Simulation summary

We ran r²SCAN0 on Ra3Mg2Sb4 in C2/m, monoclinic (remark: doubtful) and found that its computed largest energy gap near the Fermi level is 0.799 eV and its computed E_gap (HOMO-LUMO) is 0.799 eV. When RbGeBr2I in P21/m, monoclinic is calculated with DFT (PBEsol), the computed largest energy gap near the Fermi level is 2.513 eV and the computed E_gap (HOMO-LUMO) is 2.513 eV. When a neutral Zn vacancy (site 8 of 8) in Zn8SSe7 in P3m1 (48-atom cell) is calculated with hybrid DFT (HSE06) (remark: doubtful: the run may have ended in a false, metastable or unconverged electronic or spin state), the computed largest energy gap near the Fermi level is 2.167 eV and the computed E_gap (HOMO-LUMO) is 0.000 eV. When substitutional Sb on the Te site (Sb_Te) (6-fold site) in BaCaMnTe3 in Cmcm, orthorhombic (1 in 18) is calculated with hybrid DFT (HSE06) (remark: not the ground state), the computed largest energy gap near the Fermi level is 1.333 eV, the total spin moment per cell is 29 μB and the maximum atom-resolved spin moment is 4.432 μB.